crystal  symmetry  theory  remark  ΔEf [eV/atom]  experimental value
ZnHgSnGeP4  I-4  r2SCAN  -  -0.1  -
ordered Sr0.2Ca0.8S  C2/m, No. 12  r2SCAN  -  -2.5  -
Zn4PdPt2  I4/mmm, No. 139  r2SCAN+SOC  -  -0.5  -
CaAl2O4  P6322  HSE06  -  -3.0  CaAl2O4 (P21/c): formation enthalpy = -2327 kJ/mol (298 K)
ZnPd2Y3  P4/mmm, No. 123  PET-OMat-S (machine-learned potential)  -  -0.7  -
CuIrAg4  I422, No. 97  PET-OMat-S (machine-learned potential)  -  0.3  -
Cd2SnO4  C2/m  SevenNet-l3i5+D3(BJ) (machine-learned potential)  -  -1.3  -
ordered Al0.25In0.75Se2  Cm, No. 8  rVV10  -  -0.4  -
SrAuO2  C2/m  PBEsol  -  -1.6  -
Ni2Ir  P-6m2  optB88-vdW  -  0.1  -
Sc4CuRuAg4  Cmmm  N12  -  -0.3  -
Cd3Zn3O2Te4  Cm  MACE-MPA-0 (machine-learned potential)  -  -0.6  -
GaNiLa2  Amm2, No. 38  r2SCAN  -  -0.4  -
Ru3Nb2Hf  P4/mmm, No. 123  PET-OMat-S (machine-learned potential)  -  -0.4  -
PbZnK2O4  P2/m, No. 10  LDA  doubtful: it includes the strain energy of another functional's geometry  -1.5  -
InCu4La  F-43m, No. 216  MACE-MPA-0 (machine-learned potential)  -  -0.2  -